Computed values

Formula  Symmetry  System  Functional  Remark  Result
ZnInGaO4  R3m  Fe on Ga's site, ordered model, charge +1, 4 unpaired electrons, no free-carrier scattering, 1e20 defects/cm³  PBEsol (partly with r2SCAN force constants) + T-matrix and Boltzmann transport  the same calculation in r2SCAN missed its lab check on dopants that give free carriers; leaves out scattering by the defect's spin or reorientation; the change in the bonds probably reaches beyond the atoms calculated; the real, disordered material conducts heat much less well  mean rate of pure mass-difference scattering of phonons by defects at 1.5 THz 0.023 ns⁻¹
4H-silicon carbide  -  La(Si) defect, 4H, Si(k) site, neutral charge state, 1 unpaired electron, defect concentration 1 × 10²⁰ cm⁻³  HSE06 (partly with r2SCAN force constants) + T-matrix and Boltzmann transport  the same calculation in r2SCAN missed its lab check; leaves out scattering by the defect's spin or reorientation; from a small supercell, whose images affect the defect strongly; the force constants are rough  mean rate of pure mass-difference scattering of phonons by defects at 2 THz 1.5 ns⁻¹; mean rate of pure mass-difference scattering of phonons by defects at 3 THz 13 ns⁻¹; mean rate of pure mass-difference scattering of phonons by defects at 4 THz 120 ns⁻¹; mean rate of pure mass-difference scattering of phonons by defects at 6 THz 230 ns⁻¹; mean rate of pure mass-difference scattering of phonons by defects at 8 THz 70 ns⁻¹; mean rate of pure mass-difference scattering of phonons by defects at 12 THz 66 ns⁻¹